With r²SCAN + T-matrix and Boltzmann transport, we obtain for a Sn substitutional on Zn in ZnO (charge +2, no free-carrier scattering, 1e20 defects/cm³) (remark: this method missed its lab check on dopants that give free carriers; the change in the bonds probably reaches beyond the atoms calculated; the longest shear waves are probably too slow) a mode-averaged phonon scattering rate at 0.5 THz due solely to defect-induced mass disorder of 0.0085 ns⁻¹ and a mode-averaged phonon scattering rate at 1 THz due solely to defect-induced mass disorder of 0.14 ns⁻¹.

Calculations on V on Ga's site in ZnInGaO4 (R3m) (ordered model, charge +2, no free-carrier scattering, 1e20 defects/cm³) with r²SCAN + T-matrix and Boltzmann transport (remark: this method missed its lab check on dopants that give free carriers; the real, disordered material conducts heat much less well) yield a mode-averaged phonon scattering rate at 0.5 THz due solely to defect-induced mass disorder of 0.00041 ns⁻¹, a mode-averaged phonon scattering rate at 1 THz due solely to defect-induced mass disorder of 0.0063 ns⁻¹, a mode-averaged phonon scattering rate at 1.5 THz due solely to defect-induced mass disorder of 0.033 ns⁻¹, a mode-averaged phonon scattering rate at 2 THz due solely to defect-induced mass disorder of 0.098 ns⁻¹, a mode-averaged phonon scattering rate at 3 THz due solely to defect-induced mass disorder of 0.19 ns⁻¹ and a mode-averaged phonon scattering rate at 4 THz due solely to defect-induced mass disorder of 0.91 ns⁻¹.